harmonic transition-state theory on rev-vdW-DF2 run on bond scission of adsorbed CH3N(CH)CH2 that gives CH3NCH2* and CH* on the Al-terminated (100) surface of RuAl (remark: this method missed its lab check on barriers) finished: log10 of the forward rate constant in s⁻¹ (200 °C) = 3.8, log10 of the forward rate constant in s⁻¹ (300 °C) = 5.6, log10 of the forward rate constant in s⁻¹ (400 °C) = 6.8, log10 of the backward rate constant in s⁻¹ (300 °C, per site at unit coverages) = 6.9